Task: estimate the r²SCAN+U result for Ga4Mn3LaO12 in No. 204.
Answer: formation energy -2.34 eV/atom

Q: What does DD-r²SCANH with spin-orbit coupling give for NbAgK2S4 in No. 70?
A: The minimum direct energy gap less the fundamental gap with the dielectric-dependent hybrid DD-r²SCANH is 0.00 eV.